Computed values

With r2SCAN+rVV10, we obtain for Rb3Fe2S4 (space group #62) a hole mass (along b) of 29 m_e.
With r2SCAN+U, we obtain for Cr2Te4O11 (space group #14) an electrons per atom (filled shells, Cr 3d) of 4.0, a band centre from the valence band top (filled shells, Cr 3d) of -2.09 eV, an electrons per atom (filled shells, Te 5s) of 1.4, a band centre from the valence band top (filled shells, Te 5s) of -8.53 eV, an electrons per atom (filled shells, Te 5p) of 1.9 and a band centre from the valence band top (filled shells, Te 5p) of -4.74 eV.
Calculations on Ba5Au4In (space group #123) with DFT (r2SCAN) yield an electrons per atom (filled shells, In 5p) of 2.8 and a band centre from the Fermi level (filled shells, In 5p) of -0.93 eV.
With r2SCAN+rVV10, we obtain for C3H6N10O2 (space group Pc) a hole mass (along b) of 7.6 m_e, a hole mass (at 34° from a) of 14 m_e and a hole mass (at 23° from [101]) of 15 m_e.